InSbSe2 (space group R-3m) / r2SCAN+rVV10 / electrons per atom (filled shells, Se 4p) 4.4 / band centre from the Fermi level (filled shells, Se 4p) -3.80 eV
KZrF5·H2O (space group P21/c) / r2SCAN meta-GGA / electrons per atom (filled shells, K 3p) 6.0 / band centre from the valence band top (filled shells, K 3p) -9.15 eV / electrons per atom (filled shells, Zr 4d) 1.5 / band centre from the valence band top (filled shells, Zr 4d) -2.84 eV / electrons per atom (filled shells, O 2p) 5.0 / band centre from the valence band top (filled shells, O 2p) -2.75 eV
NaTl2NpCl6 (space group C2/m) / r2SCAN+U / electrons per atom (filled shells, Tl 6s) 2.0 / band centre from the valence band top (filled shells, Tl 6s) -4.55 eV / electrons per atom (filled shells, Tl 6p) 0.6 / electrons per atom (filled shells, Np 6d) 1.7 / electrons per atom (filled shells, Np 5f) 4.2 / band centre from the valence band top (filled shells, Np 5f) -0.30 eV
Ce₂NiGa₁₀ (space group I4/mmm, No. 139) / r2SCAN meta-GGA / electrons per atom (filled shells, Ga 4s) 1.0 / band centre from the Fermi level (filled shells, Ga 4s) -7.07 eV / electrons per atom (filled shells, Ga 4p) 2.1 / band centre from the Fermi level (filled shells, Ga 4p) -3.87 eV